DFT results

crystal  space group  theory  remark  LO phonon frequency at Γ [cm^-1]  experiment
orthorhombic perovskite NdGaO$_{3}$  -  HSEsol  the highest of several in any direction  671  -
corundum-type Mg$_{4}$Ta$_{2}$O$_{9}$  P$\bar{3}$c1  revPBE+D3  the highest of several in any direction  794  -
tetragonal HgCl  I4/mmm  RPBE  it relaxed far from the starting structure; the highest of several in any direction  303  -
Sc3CrO6  R-3  HSEsol  the highest of several in any direction  764  -
2H-SnS2  P-3m1  LDA  the highest of several in any direction  351  -
trigonal Rb$_{2}$ZrF$_{6}$  P$\bar{3}$m1  PBE0  the highest of several in any direction  578  -
La$_{2}$Hf$_{2}$O$_{7}$ pyrochlore  -  r2SCAN0  the highest of several  669  -
ilmenite CoTiO$_{3}$  -  BLYP  the highest of several in any direction  658  -
GaN  -  PBEsol  the highest of several in any direction  717  zone-centre LO phonon = 744 cm⁻¹ (298 K)
chalcopyrite CuFeS$_{2}$  -  r2SCAN  the highest of several in any direction; with PBEsol+U's ε∞  383  -
tetragonal Na3SbS4  P-421c  r2SCANh  the highest of several in any direction  411  -
zircon-type HoPO$_{4}$  -  RPBE  the highest of several in any direction  1119  -
rhombohedral Ba$_{3}$V$_{2}$O$_{8}$  R$\bar{3}$m  PBE+D3  the highest of several in any direction  911  -
RbCoF3  Pm-3m  AM05  the highest polar mode's; the same as its TO mode, since it is a metal in this method  356  -
CdO  Fm-3m  PBE+D3  the same as its TO mode, since it is a metal in this method  249  zone-centre LO phonon = 527 cm⁻¹ (cubic)
scheelite-type BaWO$_{4}$  -  HSEsol  the highest of several in any direction  928  -
chalcopyrite CuGaS2  I-42d  B3LYP  the highest of several in any direction  378  -
perovskite KCoF3  Pm-3m  LDA  the highest polar mode's; the same as its TO mode, since it is a metal in this method  486  -
Ca12Al14O33  I-4  BLYP  the highest of several in any direction  883  -
monoclinic Ga2S3  Cc  LDA  the highest of several in any direction  424  Ga2S3 (γ, F-43m): zone-centre LO phonon = 10.8 THz, or 360 cm⁻¹ (298 K, infrared reflectivity)
NaCl-type AgF  -  r2SCAN+rVV10  the same as its TO mode, since it is a metal in this method  206  zone-centre LO phonon = 9.6 THz (NaCl structure)
rock-salt NbC  Fm-3m  optB88-vdW  the same as its TO mode, since it is a metal in this method  513  -
TiN  -  r2SCAN0  the same as its TO mode, since it is a metal in this method  554  -
rock-salt LaS  Fm$\bar{3}$m  revTPSS  the same as its TO mode, since it is a metal in this method  266  -
chalcostibite CuSbS$_{2}$  -  BLYP  the highest of several in any direction  317  -
inverse spinel NiFe$_{2}$O$_{4}$  Imma  r2SCAN  the highest of several in any direction; with HSE06's ε∞  704  -
geikielite (MgTiO3)  R-3  r2SCAN+D4  the highest of several in any direction  820  -
wolframite NiWO$_{4}$  -  PBE0  the highest of several in any direction  925  -
beta-K$_{2}$SO$_{4}$  -  BLYP  the highest of several in any direction  1108  -
wakefieldite-(Nd) (NdVO$_{4}$)  -  HSE06  the highest of several in any direction  977  -
scheelite SrWO$_{4}$  -  r2SCAN+D4  the highest of several in any direction  906  -
wurtzite CdSe  -  r2SCAN+D4  the highest of several in any direction  206  zone-centre LO phonon = 211 cm⁻¹